## Ga<sub>4</sub>As<sub>3</sub>Bi in Pmm2
GFN1-xTB (tight binding) results
atomic volume: 27.2 Å³/atom